According to DFT (PBEsol), szomolnokite (H2FeSO5) [C2/c] (remark: not the ground state) has a largest local spin magnetic moment μ_spin of 3.363 μ_B.